When RbCrS2 in C2/c is calculated with r2SCAN meta-GGA (remark: doubtful), the electron effective mass is 1.96 m₀.
When bromoform (CHBr3) in P63 is calculated with r2SCAN+D3(BJ), the electron effective mass is 1.42 m₀.
We ran HSEsol on CsLaTi2O6 in P4/mmm and found that its calculated Eg is 2.95 eV.
When TlKIn2O2 in Cm is calculated with DFT (PBEsol), the volume is 21.8 Å³ per atom.
When KRuO3 in Pm-3m is calculated with PET-OMat-S (machine-learned potential), the polycrystalline shear modulus in the Voigt-Reuss-Hill approximation is 87.18 GPa, the aggregate Young's modulus Y (VRH) is 221.2 GPa, the elastic modulus C11 is 275.1 GPa, the elastic modulus C12 is 101.3 GPa, the elastic modulus C44 is 87.36 GPa and the polycrystalline Poisson's ratio ν (Hill average) is 0.269.
When TiV3W8 in P-4m2 is calculated with DFT (PBEsol), the volume is 16.4 Å³ per atom.
When BaSi2 in P6/mmm is calculated with r2SCAN meta-GGA, the calculated Eg is 0.00 eV. As measured, BaSi2 (phase not stated) has a band gap of 1.3 eV (approximate value).
We ran r2SCAN meta-GGA on Ti3Ga4 in Immm (constrained to the Zr3Ga4 lattice) and found that its average nearest-neighbor distance is 2.595 Å and its first-shell ⟨d⟩ at the Ti site is 2.933 Å.